Simulation summary

Q: What does a learned potential, quasi-harmonic to first order, on a structure that the potential relaxed and DFT didn't give for SrZr₄N₅ (space group C2/m, #12)?
A: The orientationally averaged coefficient of linear thermal expansion α at 300 K from a machine-learned interatomic potential is 7.3 10⁻⁶/K, the mean linear thermal expansion coefficient from 300 to 1000 K predicted by a machine-learning potential is 8.4 10⁻⁶/K, the thermodynamic Grüneisen parameter at 300 K computed with a machine-learned interatomic potential is 1.78 and the thermal pressure coefficient at 300 K from a machine-learning potential is 4.61 MPa/K.

Q: What does a learned potential, quasi-harmonic to first order, on a structure that the potential relaxed and DFT didn't give for GdSc₁₅O₂₄ (space group R-3, #148)?
A: The orientationally averaged coefficient of linear thermal expansion α at 300 K from a machine-learned interatomic potential is 6.2 10⁻⁶/K, the mean linear thermal expansion coefficient from 300 to 1000 K predicted by a machine-learning potential is 7.7 10⁻⁶/K, the thermodynamic Grüneisen parameter at 300 K computed with a machine-learned interatomic potential is 1.29, the thermal pressure coefficient at 300 K from a machine-learning potential is 3.33 MPa/K, the lattice thermal expansion coefficient (1/a)(da/dT) at 300 K with an ML potential is 6.5 10⁻⁶/K and the linear thermal expansion coefficient along the b axis at 300 K from a machine-learned potential is 6.5 10⁻⁶/K.